DFT results

crystal  symmetry  case  method  remark  substitutional energy [eV]
wolframite-type nickel molybdate  -  Ga$_{Ni}$ defect, substitution level 1/4  r2SCAN  not the ground state  -1.24
In2Ga2As3Sb  Pmm2  Ge substituting for Ga (next to 4 As), 1 in 8  LDA  doubtful: the k-mesh, or the interpolation on it, may be too coarse  0.90
monoclinic aluminium niobate  C2/m, no. 12  Au$_{Nb}$ defect, substitution level 1/6  r2SCAN  doubtful: two programs disagree under PBEsol  12.93
Ti$_3$VC$_2$N$_2$  P4/mmm, no. 123  W$_{V}$ defect, substitution level 1/4  r2SCAN+SOC  -  1.32
ZrRhSn  P$\bar{6}$2c, no. 190  Ir$_{Rh}$ defect (9-fold site), substitution level 1/12  HSE06  -  0.32
Zr$_5$RuSb$_3$  P6$_3$/mcm, no. 193  Si$_{Sb}$ defect, substitution level 1/12  r2SCAN  -  -0.04
ScSnO2  R-3m  Mn substituting for Sn, 1 in 7  PBEsol  doubtful  0.06
RuLaBa$_{2}$O$_{6}$  R-3, #148  Y$_{La}$ defect, 1 in every 4 substituted  AM05  not the ground state; doubtful: it includes the strain energy of another functional's geometry  -0.49
Al$_8$C$_3$N$_4$  R$\bar{3}$m, no. 166  S$_{N}$ defect (site 2 of 2), substitution level 1/12  PBEsol  -  2.27
ScInTe$_3$  Cc, no. 9  Mn$_{Sc}$ defect, substitution level 1/6  MS-PBEl  doubtful: it includes the strain energy of another functional's geometry  2.88
La$_6$GeAs$_3$S$_2$  P$\bar{1}$, no. 2  Si$_{As}$ defect (site 2 of 2), substitution level 1/9  PET-OMat-S (machine-learned potential)  -  2.02
CsLiHgTe$_2$  I$\bar{4}$m2, no. 119  Au$_{Hg}$ defect, substitution level 1/5  r2SCAN  -  0.93
TiCo4Au  F-43m  Nb substituting for Ti, 1 in 4  MACE-MPA-0 (machine-learned potential)  -  0.42
Pb$_4$S$_2$SeTe  R$\bar{3}$m, no. 166  Ga$_{Pb}$ defect (next to 3 S and 3 Se), substitution level 1/16  OFR2  doubtful: it includes the strain energy of another functional's geometry  1.21
benitoite-type BaSi$_4$O$_9$  -  Se$_{Si}$ defect (6-fold site), substitution level 1/8  PBEsol  -  7.60
SrCuSi$_3$  I4mm, no. 107  As$_{Si}$ defect (5-fold site), substitution level 1/27  MACE-MPA-0 (machine-learned potential)  -  0.03
V$_3$Te  Pm$\bar{3}$n, no. 223  Cr$_{V}$ defect, substitution level 1/24  SevenNet-0 (machine-learned potential)  -  0.36
Chevrel-phase Mo$_3$Se$_4$  -  W$_{Mo}$ defect, substitution level 1/12  PBEsol  -  0.42
V3Mo5N8  P-3m1  B substituting for N (next to 3 Mo and 3 V), 1 in 16  r2SCAN  -  1.58
Hg$_2$Ge$_2$P$_3$As  C2, no. 5  S$_{P}$ defect (site 2 of 2), substitution level 1/12  PET-MAD-S 1.6 (machine-learned potential)  -  -0.15
Cu$_{3}$K$_{2}$RbAs$_{2}$  R-3m, #166  P$_{As}$ defect, 1 in every 8 substituted  PET-OMat-S (machine-learned potential)  -  -0.12
V5RuGe2  P-4m2  Pd substituting for Ru, 1 in 4  r2SCAN  -  1.07
Ag$_6$GeSO$_8$  I4$_1$/amd, no. 141  Cd$_{Ag}$ defect (4-fold site), substitution level 1/12  PBEsol  -  -1.23
CaCuO2  P4/mmm  Te substituting for Cu, 1 in 8  PET-MAD-S 1.6 (machine-learned potential)  -  1.39